First-principles data

Crystal & Symmetry & Case & Functional & Remark & Result \\
\hline
BaGe$_2$Ni$_2$ & #139 & r2SCAN structure & r2SCAN meta-GGA & - & average Fermi velocity 5.89 ×10⁵ m/s \\
B1 MgO with 4 substitutional Ba on the Mg sublattice per 16-formula-unit supercell & - & one quasi-random cell, stress-free, space group P1, pseudocubic axes a ≤ b ≤ c & GGA-PBEsol & not checked against measurements; the rock-salt cell is probably only metastable; the rock-salt cell is partly reconstructed & unit cell parameter a 4.603 Å; lattice constant b 4.736 Å; lattice constant c 4.790 Å; cell volume divided by the number of formula units 26.06 Å^3; maximum lattice angle deviation from 90° 2.3 degrees \\
bare Mo(110) & - & reaction MoO2(acac)2 → MoO(acac)2* + O* (MoO2(acac)2 = bis(acetylacetonato)dioxomolybdenum) at a full inhibitor layer of bis(dimethylamino)dimethylsilane (bound by SiMe2(NMe2)2 → SiC6H17N2* + ½ H2; 2.0 per nm²), 1.54 nm² cell & r2SCAN+rVV10 & not checked against measurements; from a constrained structure, not a true saddle; the inhibitors move aside, over an unknown barrier; the top may be a constrained point on the way into the layer & apparent barrier (transition state vs. separated reactants) -0.10 eV; ΔE$_{TS}$ = E$_{TS}$(with inhibitor) − E$_{TS}$(without inhibitor), best site on each surface 6.25 eV \\
Y substituting for Al at the 180° domain wall on (10$\bar{1}$0) in wurtzite AlN & - & the zigzag inversion boundary IDB*, at +4% biaxial strain across the polar axis, charge 0, one defect per 94 Å² of wall & LDA on r2SCAN+rVV10 geometries & not checked against measurements & binding energy between defect and domain wall, E$_b$ > 0 for attraction 0.205 eV; unsigned energy difference of the defect between the two domains 0.000 eV \\